DFT results

Task: estimate the DFT-r2SCAN result for a Si dangling bond (backed by three C) with P in place of the Si near the interface of nitrided SiO2 on the polar faces of 4H-SiC (0.7 Å into the 4H-SiC from interface 1, the Si face, (0001), of 4H-SiC against nitrided SiO2) (remark: one site in one model; one charge is only metastable; the same calculation in HSE06 missed its lab check).
Answer: (+2/+1) charge transition level above the VBM of 4H-SiC -0.44 eV